Computed values

Compound  System  Method  Remark  Result
monoclinic (P21/c) Hf0.5Zr0.5O2 with N on 1.56% of the anion sites and F on 1.56% of the anion sites  stress-free, one quasi-random Hf16Zr16O62NF cell  HSE06  -  average low-frequency dielectric constant at constant strain 18.0; lowest principal low-frequency permittivity at constant strain, electronic plus ionic 15.3; intermediate principal value of the clamped static dielectric tensor 18.6; maximum principal value of the clamped static dielectric tensor (constant strain) 20.0
lutetium-doped ZrO2 in the polar Pca2_1 phase, Lu on 18.8% of cation sites with compensating V_O on 4.69% of O sites  fully relaxed, single Zr26Lu6O61 SQS  r²SCAN+rVV10  the polar phase is strongly distorted  average low-frequency dielectric constant at constant strain 27.9; static relative permittivity εr along the long axis a at constant strain 23.6; static relative permittivity εr along the b axis at constant strain 25.7; clamped static relative permittivity along the polar axis c 34.5
rutile TiO2 codoped with 1 Ga_Ti and 1 Ta_Ti per 16 f.u.  lowest arrangement found, stress-free, space group Fmmm, the ideal rutile cell's axes a ≤ b, single domain at 0 K and fixed strain  LDA  the same calculation in r2SCAN+rVV10 missed its lab check; functionals disagree over twofold along one direction; undoped rutile TiO2 comes out much too soft  mean static relative permittivity 212; static dielectric constant along a 191; static relative permittivity along the b axis 191; static relative permittivity along the c axis 253
rutile cell of 8 TiO2 formula units with substitution of 1 Al for Ti and 1 F for O  most stable configuration found, (110)-oriented film coherently strained on MoO2, P1 symmetry, axes of the ideal rutile cell with a ≤ b, monodomain, 0 K, fixed strain  LDA  the same calculation in r2SCAN+rVV10 missed its lab check; the cell is polar, so this may be a frozen ferroelectric's response; undoped rutile TiO2 comes out much too soft  mean static relative permittivity 56.7; out-of-plane static κ 45.0; static dielectric constant along a 44.1; static relative permittivity along the b axis 46.6; static relative permittivity along the c axis 79.4
Y-substituted m-phase ZrO2 (P21/c) with an Y cation fraction of 6.25% and a compensating O-vacancy fraction of 1.56%  lattice-matched to the polar phase's (001) plane under +2% biaxial strain, own minimum-energy orientation, cation disorder from a single Zr30Y2O63 SQS  r2SCAN  not checked against measurements  average low-frequency dielectric constant at constant strain 19.7; clamped out-of-plane static permittivity, with the long and twofold axes both in the film plane 21.9; mean high-frequency relative permittivity 4.74; lowest principal low-frequency permittivity at constant strain, electronic plus ionic 17.0; intermediate principal value of the clamped static dielectric tensor 20.1; maximum principal value of the clamped static dielectric tensor (constant strain) 22.0
magnesium-doped ZrO2 in the polar Pca2_1 phase, Mg on 3.12% of cation sites with compensating V_O on 1.56% of O sites  (001) film, -3% biaxial strain, one Zr31MgO63 SQS  LDA  not checked against measurements  average low-frequency dielectric constant at constant strain 23.9; static relative permittivity εr along the film normal at constant strain 28.5; mean high-frequency relative permittivity 5.43; static relative permittivity εr along the long axis a at constant strain 19.5; static relative permittivity εr along the b axis at constant strain 23.8; clamped static relative permittivity along the polar axis c 28.5
monoclinic (P21/c) Hf0.5Zr0.5O2 with Ca on 3.12% of the cation sites and compensating vacancies on 1.56% of the O sites  clamped to the polar phase's (001) plane at 0% biaxial strain, in its own lowest orientation, one quasi-random Zr16Hf15CaO63 cell  PBEsol  not checked against measurements  average low-frequency dielectric constant at constant strain 19.2; static permittivity normal to the film at fixed strain, with its long axis along the film's normal and its twofold axis in the film's plane 16.2; mean high-frequency relative permittivity 5.08; lowest principal low-frequency permittivity at constant strain, electronic plus ionic 15.9; intermediate principal value of the clamped static dielectric tensor 20.7; maximum principal value of the clamped static dielectric tensor (constant strain) 21.2
polar orthorhombic (Pca21) Hf0.5Zr0.5O2 with Al on 6.25% of the cation sites and compensating vacancies on 1.56% of the O sites  (111) film at -1% biaxial strain, one quasi-random Hf15Zr15Al2O63 cell  LDA  not checked against measurements  average low-frequency dielectric constant at constant strain 25.4; static relative permittivity εr along the film normal at constant strain 26.9; mean high-frequency relative permittivity 5.22; static relative permittivity εr along the long axis a at constant strain 19.7; static relative permittivity εr along the b axis at constant strain 24.9; clamped static relative permittivity along the polar axis c 31.5
Sn-doped t-ZrO2 (P42/nmc, 3.12% Sn on cation sites)  fully relaxed, single Zr31SnO64 SQS  HSE06  the same calculation in r2SCAN+rVV10 missed its lab check  average low-frequency dielectric constant at constant strain 55.1; lowest principal low-frequency permittivity at constant strain, electronic plus ionic 18.8; intermediate principal value of the clamped static dielectric tensor 68.9; maximum principal value of the clamped static dielectric tensor (constant strain) 77.7
tetragonal (P42/nmc) ZrO2 co-doped with Al on 6.25% and Sc on 6.25% of the cation sites, with compensating vacancies on 3.12% of the O sites  fully relaxed, single Zr28Al2Sc2O62 SQS  PBEsol  the same calculation in r2SCAN+rVV10 missed its lab check; the tetragonal cell is distorted, and is tetragonal only on average  average low-frequency dielectric constant at constant strain 34.0; lowest principal low-frequency permittivity at constant strain, electronic plus ionic 25.3; intermediate principal value of the clamped static dielectric tensor 35.1; maximum principal value of the clamped static dielectric tensor (constant strain) 41.6
Ruddlesden-Popper Sr3Ti2O7 with 2 Sn for Ti in 2 formula units  lowest arrangement found, stress-free, space group P21/m, the ideal Ruddlesden-Popper cell's axes a ≤ b, single domain at 0 K and fixed strain  PBEsol  the same calculation in r2SCAN+rVV10 missed its lab check  mean static relative permittivity 27.7; static dielectric constant along a 32.2; static relative permittivity along the b axis 32.2; static relative permittivity along the c axis 18.8
Gd-substituted m-phase Hf0.5Zr0.5O2 (P21/c) with a Gd cation fraction of 12.5% and a compensating O-vacancy fraction of 3.12%  lattice-matched to the polar phase's (001) plane under -2% biaxial strain, own minimum-energy orientation, cation disorder from a single Hf14Zr14Gd4O62 SQS  PBEsol  not checked against measurements  average low-frequency dielectric constant at constant strain 18.4; static permittivity normal to the film at fixed strain, with its long axis along the film's normal and its twofold axis in the film's plane 16.3; mean high-frequency relative permittivity 5.03; lowest principal low-frequency permittivity at constant strain, electronic plus ionic 16.1; intermediate principal value of the clamped static dielectric tensor 19.0; maximum principal value of the clamped static dielectric tensor (constant strain) 20.1
LaLuO3 with the perovskite structure  (001) epilayer, biaxial strain +3%, SG P21/m, pseudocubic a ≤ b, single domain, T = 0 K, const. strain  LDA  not checked against measurements  mean static relative permittivity 35.2; out-of-plane static κ 24.2; static dielectric constant along a 37.2; static relative permittivity along the b axis 44.2; static relative permittivity along the c axis 24.2
Hf0.5Zr0.5O2 (Pca2₁)  (111) film, +2% biaxial strain, one Hf16Zr16O64 SQS  r²SCAN+rVV10  not checked against measurements  average low-frequency dielectric constant at constant strain 25.3; static relative permittivity εr along the film normal at constant strain 23.8; mean high-frequency relative permittivity 4.89; static relative permittivity εr along the long axis a at constant strain 21.2; static relative permittivity εr along the b axis at constant strain 27.6; clamped static relative permittivity along the polar axis c 27.1
lanthanum-doped ZrO2 in the polar Pca2_1 phase, La on 12.5% of cation sites with compensating V_O on 3.12% of O sites  fully relaxed, single Zr28La4O62 SQS  PBEsol  the polar phase is strongly distorted  average low-frequency dielectric constant at constant strain 31.5; static relative permittivity εr along the long axis a at constant strain 25.1; static relative permittivity εr along the b axis at constant strain 32.8; clamped static relative permittivity along the polar axis c 36.8
SrTiO3 (perovskite, 4 f.u.) with 1 Mg-for-Ti and 2 Ta-for-Ti substitutions  lowest-energy configuration found, zero stress, space group P1, pseudocubic axes a ≤ b ≤ c, single-domain response at 0 K and constant strain  PBEsol  the same calculation in r2SCAN+rVV10 missed its lab check; a very soft mode makes the permittivity uncertain along one axis; functionals disagree over twofold along one direction; omits the quantum motion that keeps real SrTiO3 non-polar  mean static relative permittivity 820; static dielectric constant along a 230; static relative permittivity along the b axis 1560; static relative permittivity along the c axis 660
TiO2 (rutile phase, 8-f.u. supercell, 1 Ti replaced with Sn)  (110) layer locked in plane to the RuO2 lattice, single-domain monoclinic Cm, parent rutile cell with b ≥ a, all lattice vectors held fixed, 0 K  PBEsol  the same calculation in r2SCAN+rVV10 missed its lab check; a very soft mode makes the permittivity uncertain normal to the film; functionals disagree on whether it's polar; the cell is polar, so this may be a frozen ferroelectric's response; undoped rutile TiO2 comes out much too soft  mean static relative permittivity 650; out-of-plane static κ 354; static dielectric constant along a 540; static relative permittivity along the b axis 540; static relative permittivity along the c axis 880
HfO2 with the monoclinic P21/c structure and dual cation substitution by La (6.25%) and Ta (6.25%)  lattice-matched to the polar phase's (001) plane under -2% biaxial strain, own minimum-energy orientation, cation disorder from a single Hf28La2Ta2O64 SQS  r2SCAN  not checked against measurements  average low-frequency dielectric constant at constant strain 18.9; static permittivity normal to the film at fixed strain, with its long axis along the film's normal and its twofold axis in the film's plane 15.8; mean high-frequency relative permittivity 4.62; lowest principal low-frequency permittivity at constant strain, electronic plus ionic 15.4; intermediate principal value of the clamped static dielectric tensor 19.7; maximum principal value of the clamped static dielectric tensor (constant strain) 21.7
tetragonal (P42/nmc) Hf0.5Zr0.5O2 with Si on 6.25% of the cation sites  clamped to the polar phase's (111) plane at -3% biaxial strain, in its own lowest orientation, one quasi-random Hf15Zr15Si2O64 cell  LDA  the same calculation in r2SCAN+rVV10 missed its lab check; the tetragonal cell is distorted, and is tetragonal only on average  average low-frequency dielectric constant at constant strain 23.5; clamped out-of-plane static dielectric constant, with the fourfold axis tilted about 55° from the normal 23.3; lowest principal low-frequency permittivity at constant strain, electronic plus ionic 18.4; intermediate principal value of the clamped static dielectric tensor 23.8; maximum principal value of the clamped static dielectric tensor (constant strain) 28.4
Be-substituted m-phase ZrO2 (P21/c) with a Be cation fraction of 6.25% and a compensating O-vacancy fraction of 3.12%  fully relaxed, single Zr30Be2O62 SQS  HSE06  -  average low-frequency dielectric constant at constant strain 17.9; lowest principal low-frequency permittivity at constant strain, electronic plus ionic 15.6; intermediate principal value of the clamped static dielectric tensor 18.4; maximum principal value of the clamped static dielectric tensor (constant strain) 19.7
Sb-substituted m-phase Hf0.5Zr0.5O2 (P21/c) with a Sb cation fraction of 12.5% and a compensating O-vacancy fraction of 3.12%  fully relaxed, single Hf14Zr14Sb4O62 SQS  PBEsol  -  average low-frequency dielectric constant at constant strain 22.5; lowest principal low-frequency permittivity at constant strain, electronic plus ionic 18.4; intermediate principal value of the clamped static dielectric tensor 22.6; maximum principal value of the clamped static dielectric tensor (constant strain) 26.5
cadmium-doped HfO2 in the polar Pca2_1 phase, Cd on 3.12% of cation sites with compensating V_O on 1.56% of O sites  fully relaxed, single Hf31CdO63 SQS  r2SCAN  -  average low-frequency dielectric constant at constant strain 21.4; static relative permittivity εr along the long axis a at constant strain 19.2; static relative permittivity εr along the b axis at constant strain 22.9; clamped static relative permittivity along the polar axis c 22.2
monoclinic (P21/c) ZrO2 with Mg on 9.38% of the cation sites and compensating vacancies on 4.69% of the O sites  stress-free, one quasi-random Zr29Mg3O61 cell  PBEsol  -  average low-frequency dielectric constant at constant strain 19.3; lowest principal low-frequency permittivity at constant strain, electronic plus ionic 16.9; intermediate principal value of the clamped static dielectric tensor 19.6; maximum principal value of the clamped static dielectric tensor (constant strain) 21.3
Hf0.5Zr0.5O2 with the monoclinic P21/c structure and dual cation substitution by Sc (12.5%) and Ta (12.5%)  fully relaxed, single Hf12Zr12Sc4Ta4O64 SQS  LDA  -  average low-frequency dielectric constant at constant strain 19.2; lowest principal low-frequency permittivity at constant strain, electronic plus ionic 15.5; intermediate principal value of the clamped static dielectric tensor 19.9; maximum principal value of the clamped static dielectric tensor (constant strain) 22.0
Sr2TiO4:Ba (Ruddlesden-Popper structure, 2 Ba in place of Sr per 4 f.u.)  lowest arrangement found, stress-free, space group Pmma, the ideal Ruddlesden-Popper cell's axes a ≤ b, single domain at 0 K and fixed strain  r²SCAN+rVV10 with PBEsol's Born charges and ε∞  this method missed its lab check  mean static relative permittivity 78.0; static dielectric constant along a 107; static relative permittivity along the b axis 107; static relative permittivity along the c axis 20.4
charge-compensated In-doped tetragonal ZrO2 (P42/nmc) with In on 12.5% of cation sites and vacancies on 3.12% of O sites  fully relaxed, single Zr28In4O62 SQS  r²SCAN+rVV10  this method missed its lab check  average low-frequency dielectric constant at constant strain 43.9; lowest principal low-frequency permittivity at constant strain, electronic plus ionic 20.5; intermediate principal value of the clamped static dielectric tensor 49.4; maximum principal value of the clamped static dielectric tensor (constant strain) 61.6
Hf0.5Zr0.5O2 with the monoclinic P21/c structure and dual cation substitution by Ga (12.5%) and Ta (12.5%)  fully relaxed, single Hf12Zr12Ga4Ta4O64 SQS  r²SCAN+rVV10  -  average low-frequency dielectric constant at constant strain 19.7; lowest principal low-frequency permittivity at constant strain, electronic plus ionic 16.5; intermediate principal value of the clamped static dielectric tensor 20.4; maximum principal value of the clamped static dielectric tensor (constant strain) 22.2
tetragonal (P42/nmc) Hf0.5Zr0.5O2 with V on 12.5% of the cation sites and compensating vacancies on 3.12% of the cation sites  stress-free, one quasi-random Zr14Hf13V4O64 cell  r2SCAN  the same calculation in r2SCAN+rVV10 missed its lab check; the tetragonal cell is distorted, and is tetragonal only on average  average low-frequency dielectric constant at constant strain 30.0; lowest principal low-frequency permittivity at constant strain, electronic plus ionic 21.4; intermediate principal value of the clamped static dielectric tensor 31.4; maximum principal value of the clamped static dielectric tensor (constant strain) 37.0
Y-substituted m-phase HfO2 (P21/c) with an Y cation fraction of 6.25% and a compensating O-vacancy fraction of 1.56%  lattice-matched to the polar phase's (001) plane under +1% biaxial strain, own minimum-energy orientation, cation disorder from a single Hf30Y2O63 SQS  r²SCAN+rVV10  not checked against measurements  average low-frequency dielectric constant at constant strain 17.7; static permittivity normal to the film at fixed strain, with its long axis along the film's normal and its twofold axis in the film's plane 14.9; mean high-frequency relative permittivity 4.54; lowest principal low-frequency permittivity at constant strain, electronic plus ionic 14.6; intermediate principal value of the clamped static dielectric tensor 19.2; maximum principal value of the clamped static dielectric tensor (constant strain) 19.4
monoclinic (P21/c) HfO2 with Al on 6.25% of the cation sites and compensating vacancies on 1.56% of the O sites, with the dopants filling adjacent cation planes in turn, normal to the polar phase's b axis  stress-free, Hf30Al2O63 cell  LDA  -  average low-frequency dielectric constant at constant strain 17.4; lowest principal low-frequency permittivity at constant strain, electronic plus ionic 15.3; intermediate principal value of the clamped static dielectric tensor 17.8; maximum principal value of the clamped static dielectric tensor (constant strain) 19.3
Ga,F-codoped polar orthorhombic Hf0.5Zr0.5O2 (Pca2₁) with Ga on 6.25% of cation sites and F on 3.12% of anion sites  fully relaxed, single Hf15Zr15Ga2O62F2 SQS  HSE06  -  average low-frequency dielectric constant at constant strain 22.8; static relative permittivity εr along the long axis a at constant strain 19.5; static relative permittivity εr along the b axis at constant strain 24.4; clamped static relative permittivity along the polar axis c 24.4
monoclinic (P21/c) ZrO2 with Ta on 3.12% of the cation sites and N on 1.56% of the anion sites  stress-free, one quasi-random Zr31TaO63N cell  r2SCAN  -  average low-frequency dielectric constant at constant strain 20.4; lowest principal low-frequency permittivity at constant strain, electronic plus ionic 16.6; intermediate principal value of the clamped static dielectric tensor 21.6; maximum principal value of the clamped static dielectric tensor (constant strain) 23.0